We ran rev-vdW-DF2 on CH3C(C)C(CH)(CH3)O* + O* → CH3C(C)C(C)(CH3)O* + OH* on Ru(0001) (remark: not checked against measurements) and found that its reaction energy at infinite separation of the adsorbed species is 0.34 eV.